DFT results

Formula	Case	Functional	Remark	Result
(101) surface of α-cristobalite SiO2 with a single-silanol density of 4.9 nm⁻²	etch step (*O)3TiF + HF(g) + H2O(g) → (*O)2TiF2···*OH + H2O(g) (HF adding across the Ti-O back bond, with H2O as the proton's relay; Ti in place of the reacting Si atom), cell area 1.63 nm²	r2SCAN+rVV10	not checked against measurements; a better way to the gas may need less	desorption energy E_des of the volatile product 0.85 eV
H-terminated Si(001)-(2×1) under +1.5% in-plane strain	reaction H* + H* → H2(g) (recombinative desorption; both atoms leave one Si atom) with both atoms from the first of two neighbouring top atoms that aren't dimerised (SiH-H and SiH-H), 2.44 nm² supercell	rev-vdW-DF2//r2SCAN+rVV10	not checked against measurements; includes a rearrangement after desorption	energy of desorption of the gaseous product -0.16 eV